DFT results

trigonal LiGaGe₂Si₅As₂ (#156) | r²SCAN+rVV10 | shear elastic modulus: 32 GPa | Young's modulus E: 81 GPa
hexagonal HfZr (#187) | r2SCAN meta-GGA | shear elastic modulus: 53 GPa | Young's modulus E: 135 GPa
rhombohedral VW₂B₆ (#166) | r²SCAN+rVV10 | shear elastic modulus: 246 GPa | Young's modulus E: 590 GPa
orthorhombic Ca₂FeOsO₆ (#33) | r²SCAN+U | shear elastic modulus: 81 GPa | Young's modulus E: 210 GPa
orthorhombic Mg₃TiSn₂N₆ (#26) | r2SCAN meta-GGA | shear elastic modulus: 65 GPa | Young's modulus E: 170 GPa
rhombohedral Ca₃Y₂Te₂SeS₂ (#160) | r2SCAN meta-GGA | shear elastic modulus: 37 GPa | Young's modulus E: 93 GPa
tetragonal Li₂ZnGeSe₄ (#82) | GGA-PBEsol | shear elastic modulus: 16 GPa | Young's modulus E: 41 GPa
orthorhombic Ca₉Pd (#63) | r2SCAN meta-GGA | shear elastic modulus: 9 GPa | Young's modulus E: 24 GPa
CsCdBr2Cl (P4/mmm) | r2SCAN meta-GGA | shear elastic modulus: 15 GPa | Young's modulus E: 39 GPa
trigonal SiBCP (#156) | r2SCAN meta-GGA | shear elastic modulus: 172 GPa | Young's modulus E: 397 GPa
tetragonal Bi₂GaO₆ (#136) | r2SCAN meta-GGA | shear elastic modulus: 61 GPa | Young's modulus E: 162 GPa
monoclinic Cd₄Sb₃As (#4) | r²SCAN+rVV10 | shear elastic modulus: 22 GPa | Young's modulus E: 58 GPa
tetragonal HfTaW₂C (#123) | r2SCAN meta-GGA | shear elastic modulus: 122 GPa | Young's modulus E: 316 GPa
orthorhombic TlBa₂BiTi₄O₁₂ (#38) | r2SCAN meta-GGA | shear elastic modulus: 43 GPa | Young's modulus E: 107 GPa
rhombohedral Na₃Mg₆Al(PO₄)₆ (#167) | r2SCAN meta-GGA | shear elastic modulus: 58 GPa | Young's modulus E: 148 GPa
trigonal Th₂CF₂ (#164) | r2SCAN meta-GGA | shear elastic modulus: 59 GPa | Young's modulus E: 153 GPa
cubic Ca₆CBi₂ (#225) | r2SCAN meta-GGA | shear elastic modulus: 30 GPa | Young's modulus E: 70 GPa
monoclinic Bi₄Ni₂O₉ (#14) | r²SCAN+U | shear elastic modulus: 57 GPa | Young's modulus E: 147 GPa
Ca4YScN4 (P-3m1) | r2SCAN meta-GGA | shear elastic modulus: 24 GPa | Young's modulus E: 62 GPa
triclinic K₂Mg₃Te₄ (#1) | r²SCAN+rVV10 | shear elastic modulus: 10 GPa | Young's modulus E: 26 GPa
monoclinic Ti₃Ru₂O₁₁ (#15) | r2SCAN meta-GGA | shear elastic modulus: 105 GPa | Young's modulus E: 266 GPa
tetragonal NaSr₂Ge₂ (#127) | r2SCAN meta-GGA | shear elastic modulus: 21 GPa | Young's modulus E: 51 GPa
hexagonal MgRu₂Ir₃ (#187) | r2SCAN meta-GGA | shear elastic modulus: 142 GPa | Young's modulus E: 364 GPa
orthorhombic NaGeSi₅ (#62) | r2SCAN meta-GGA | shear elastic modulus: 37 GPa | Young's modulus E: 97 GPa